Calculated properties

compound & symmetry & method & density ρ [g cm⁻³] & energy relative to the most stable decomposition products [meV per atom] & cohesive energy per atom [eV atom⁻¹] \\
\hline
yttrium molybdenum oxide (YMoO$_{3}$) & Pnma & r²SCAN & 6.37 & 148 & 6.46 \\